Simulation summary

At the r²SCAN+rVV10//rev-vdW-DF2 level, CH3C(CH)NCCHN* dissociation to CH2C(CH)NCCHN* + H* on the CoSi2(110) surface exposing both Co and Si (remark: not checked against measurements) shows a surface reaction energy ΔE, each adsorbate in its own cell of 0.19 eV.
According to r²SCAN+rVV10//rev-vdW-DF2, H loss from SiH3Cl* to form SiH2Cl* and H* on the Si-terminated (112) facet of tetragonal-phase WSi2 already carrying 14.5 Si adatoms per nm² (supercell area of 1.24 nm²) (remark: not checked against measurements; the surface itself rearranges; the layer rearranges into a lower form than its reference; an adsorbed state may be short-lived; the search may have missed a lower arrangement of the layer) has a surface reaction energy ΔE, each adsorbate in its own cell of -1.35 eV.
According to r²SCAN+rVV10, the reaction SiH2Cl2(g) + NH2* → NH(SiH2Cl)* + HCl(g) (exchange with a surface group; the molecule's Si atom gives one of its own H atoms to the leaving group, and takes the surface's) at a surface Al atom on otherwise H-covered AlN(0001) (H on three top atoms in four, a neighbouring Al bears H, 1.00 nm² cell) (remark: not checked against measurements; the surface rearranged as it relaxed) has a ΔE_rxn (separated reactants → separated products) of -0.11 eV.
At the r²SCAN+rVV10 level, the reaction Si-O + HCl → Si-Cl + H-O of one molecule with one Si-O bond in densified a-SiO2 (attack on Si bonded to 4 O, cleaving one typical 1.62 Å bond to O that bridges 2 Si at 139°) (remark: this method missed its lab check on reaction energies; the glass is a bond-switching model; the attacked bond doesn't fully break) shows a ΔE_rxn (vs. free molecule + empty glass, negative = favourable) of 1.86 eV.
According to rev-vdW-DF2 on r²SCAN+rVV10 geometries, the reaction W-O + HBr → W-Br + H-O of one molecule with one W-O bond in WO3 in non-crystalline form (lowest identified by screening such bonds) (remark: the same calculation in r2SCAN+rVV10 missed its lab check on reaction energies; a learned potential made the glass; its cells are open ones, with large voids; the search is unsure in glasses with a metal) has a ΔE_rxn (vs. free molecule + empty glass, negative = favourable) of -1.19 eV.
At the r²SCAN+rVV10//rev-vdW-DF2 level, the reaction ZrCp2Cl2* + AlCl3* → ZrCp2Cl* + AlCl4* on Al-terminated D023-ZrAl3(110) (remark: this method puts whole depositions too far uphill) shows a surface reaction energy ΔE, each adsorbate in its own cell of -0.02 eV.
According to RPBE//rev-vdW-DF2, the reaction [CH3][N]1[SiH]2[N]([CH3])[C]12[CH3]* → cyclo[C(CH3)N(CH3)SiHN(CH3)]* on Ni/Si-terminated NiSi(010) (axes b < a < c) (remark: not checked against measurements; a pose with a barely broken bond is lower) has a surface reaction energy ΔE, each adsorbate in its own cell of 0.01 eV.
At the rev-vdW-DF2 level, the reaction Al(Me-amd)(C2H5)* → Al(Me-amd)* + C2H5* on Al-terminated Ni2Al3(10-11) (Me-amd: N,N'-dimethylacetamidinate) (remark: this method puts whole depositions too far uphill) shows a surface reaction energy ΔE, each adsorbate in its own cell of 0.15 eV.